Computed values

crystal & symmetry & method & valence spin splitting [meV] & valence spin splitting coefficient α [eV Å] & conduction spin splitting [meV] \\
\hline
CuGaIrNb & F4̄3m, No. 216 & r²SCAN+SOC & 0.00 & 0.09 & 0.00 \\